When the gas-phase ligand exchange MgCp2 + AlH3 → MgHCp + AlH2Cp is calculated with ωB97X-D3(BJ), the reaction entropy at 298 K and 1 bar is 31.8 J/(mol K) and the zero-point contribution to the reaction enthalpy is 0.8 kJ/mol.
When the gas-phase oxygen transfer Pt(acac)2 + N2O → PtO(acac)2 + N2 (acac: acetylacetonate) is calculated with ωB97X-D3(BJ), the reaction entropy at 298 K and 1 bar is 7.5 J/(mol K) and the zero-point contribution to the reaction enthalpy is -9.2 kJ/mol.
When the gas-phase abstraction Sc(Me-amd)Cp2 + CH3 → Sc(CH3NC(CH3)NCH2)Cp2 + CH4 (Me-amd: N,N'-dimethylacetamidinate) is calculated with ωB97X-D3(BJ), the reaction entropy at 298 K and 1 bar is -16.9 J/(mol K) and the zero-point contribution to the reaction enthalpy is 4.9 kJ/mol.
We ran ωB97X-D3(BJ) on the gas-phase protolysis SiHCl3 + (CH3)3CNH2 → SiHCl2NHC(CH3)3 + HCl and found that its reaction entropy at 298 K and 1 bar is -21.9 J/(mol K) and its zero-point contribution to the reaction enthalpy is -10.9 kJ/mol.
When the B(CH<sub>2</sub>)(CH<sub>3</sub>)<sub>2</sub> + OH abstraction channel of the gas-phase O + B(CH<sub>3</sub>)<sub>3</sub> reaction is calculated with ωB97X-D3(BJ), the reaction entropy at 298 K and 1 bar is 30.6 J/(mol K) and the zero-point contribution to the reaction enthalpy is -10.1 kJ/mol.
We ran ωB97X-D3(BJ) on the reaction of InF<sub>2</sub>I with HI to form InFI<sub>2</sub> and HF in the gas phase and found that its reaction entropy at 298 K and 1 bar is -7.9 J/(mol K) and its zero-point contribution to the reaction enthalpy is 7.3 kJ/mol.
We ran ωB97X-D3(BJ) on RhH(PF<sub>3</sub>)<sub>3</sub> + Si<sub>2</sub>H<sub>6</sub> → RhH(SiH<sub>3</sub>)<sub>2</sub>(PF<sub>3</sub>)<sub>3</sub> (gas phase, oxidative addition) and found that its reaction entropy at 298 K and 1 bar is -191.2 J/(mol K) and its zero-point contribution to the reaction enthalpy is 13.0 kJ/mol.
When the gas-phase reaction Mo(N(CH3)2)4 + SiH(NH2)3 → MoH(N(CH3)2)3 + Si(NH2)3(N(CH3)2) (second reactant: a molecular model of a hydride on nitride; surface modeled: silicon nitride) is calculated with ωB97X-D3(BJ), the reaction entropy at 298 K and 1 bar is 33.4 J/(mol K) and the zero-point contribution to the reaction enthalpy is -4.0 kJ/mol.